First-principles data

compound & case & theory & remark & core-level C 1s binding energy (from the vacuum level of the adsorbate-free surface, calibrated to one measured line) [eV] \\
\hline
clean monoclinic HfO$_{2}$($\bar{1}$11) surface & C atom (in C4H12HfN2; bonded to 3 H and N; one of 4 alike) of the adsorbed product of the step Hf(NMe2)3* → Hf(NMe2)2* + NMe2* (earlier: Hf(NMe2)4 dissociates at its bond to NMe2), surface concentration Γ = 0.76 nm⁻² & r2SCAN ΔSCF on r2SCAN+rVV10 geometries & its lab check passed, but had no case like this; the product may have lower forms & 290.30 \\
α-cristobalite SiO$_{2}$(101) surface with 4.9 single silanol groups per nm² & C atom (bonded to H and 2 C; one of 3 alike) of intact adsorbed Sc(MeCp)3, surface concentration Γ = 0.61 nm⁻² & HSE06 ΔSCF on r2SCAN+rVV10 geometries & its lab check passed, but had no case like this; partly dissociated, with a bond stretched by over 18% & 288.40 \\
hydroxylated α-Al2O3(1-102), with 4.1 terminal OH and 4.1 bridging OH per nm² & C atom (bonded to 3 H and C) of intact adsorbed EtSH, coverage 0.82 per nm² & r2SCAN ΔSCF on r2SCAN+rVV10 geometries & its lab check passed, but had no case like this; at best metastable, as a reacted form is lower & 290.15 \\
hydroxylated monoclinic ZrO2(-111), with 4.5 bridging OH per nm² & C atom (bonded to 2 H, C and Al; C-C 1.54 Å, C-Al 1.98 Å) of intact adsorbed AlEt3, coverage 0.75 per nm² & PBEsol ΔSCF on r2SCAN+rVV10 geometries & its lab check passed, but had no case like this; a bond of the surface opens & 287.75 \\